orthorhombic ZrGaAl$_{6}$ [Cmmm]
functional: r2SCAN meta-GGA
A^U: 0.64